DFT results

In experiments on SiC (P63mc), the formation enthalpy is -65.2 kJ/mol (6H, 298 K). Within revPBE, 6H-SiC (P63mc) (started as P63mc (form 2)) (remark: doubtful: it includes the strain energy of another functional's geometry) is found to have a formation energy of -0.27 eV atom⁻¹.
L1₂-ordered Pt3Ag was studied in PBE+rVV10L, where its formation energy equals 0.03 eV atom⁻¹.
orthorhombic InGaNAs (#25) was studied in PBE, where its formation energy equals 0.03 eV atom⁻¹.
CoPdSi (P-62m) (spins ferromagnetic) was studied in r²SCAN (remark: doubtful: it includes the strain energy of another functional's geometry), where its formation energy equals -0.43 eV atom⁻¹.
Cu2PdH2 (I4/mmm) was studied in rSCAN (remark: doubtful: it includes the strain energy of another functional's geometry), where its formation energy equals 0.05 eV atom⁻¹.
orthorhombic Mg6GaSb (#25) was studied in LDA (remark: doubtful: it includes the strain energy of another functional's geometry), where its formation energy equals -0.09 eV atom⁻¹.
orthorhombic Fe4ZnB4Si (#65) (FM) was studied in PBEsol, where its formation energy equals -0.33 eV atom⁻¹.
Within PBE, trigonal In2AlAs3 (#156) is found to have a formation energy of -0.30 eV atom⁻¹.